Within DFT-LDA, a (10-10)-oriented Ni₂GeAs surface in #187 (no spin) is found to have a surface energy of 1.40 J/m².
a (21-30)-oriented CaRh₃Ga₂ surface in #191 was studied in DFT (PBEsol), where its surface energy equals 1.70 J/m².
Within r2SCAN meta-GGA, a (01-12)-oriented SrLa₇Al₈O₂₄ surface in #221 is found to have a surface energy of 1.62 J/m².
Within r2SCAN+rVV10, a (011)-oriented InGa₂S₄ surface in #1 is found to have a surface energy of 0.54 J/m².